Simulation summary

MgZnS2 (space group P3m1) | PET-OMat-S (machine-learned potential) | heat of formation: -1.11 eV atom⁻¹
Ru2Ni2Cu (space group I4/mmm) | HSE06 | DOS within ~0.2 eV of E_F: 0.658 states/eV per atom
CsVI3 (space group P63/mmc) | PBEsol+U (remark: not the ground state) | magnetization M: 0.60 Bohr magnetons per atom
Na2ScO6I (space group R-3) | HSE06 | computed largest eigenvalue gap in the neighborhood of the Fermi level: 4.416 eV | computed HOMO-LUMO gap: 4.416 eV
tetradymite-type Sb2SeTe2, substitutional arsenic on the antimony site (As_Sb), 3.85% As substitution | vdW-DF2 | computed HOMO-LUMO gap: 0.101 eV
Mo5Cr3N8 (space group Pmm2), neutral missing molybdenum atom (v_Mo) (site 4 of 4), pure-element reservoirs, 32-atom supercell | r2SCAN (remark: doubtful: the cells may be in different spin or electronic states, so their differences needn't come from the stated change) | formation energy: -1.77 eV
MgPt2Ga (space group I4/mmm), substitutional zinc on the magnesium site (Zn_Mg), site fraction 1/8 | r2SCAN+D3(BJ) | DOS within ~0.4 eV of E_F: 0.234 states/eV per atom
La3Bi2S (space group P-3m1), substitutional phosphorus on the sulfur site (P_S), site fraction 1/4 | SOGGA (remark: doubtful: it includes the strain energy of another functional's geometry) | substitution energy E_sub: 1.13 eV